Calculated properties

Crystal & System & Method & Longest W-C bond length within the adsorbate [Å] \\
\hline
W(CH$_{3}$)$_{6}$ on Si-terminated tetragonal WSi$_{2}$(112) with 4.8 preadsorbed I atoms per nm² & surface cell area 1.24 nm² & rev-vdW-DF2 & 2.19 \\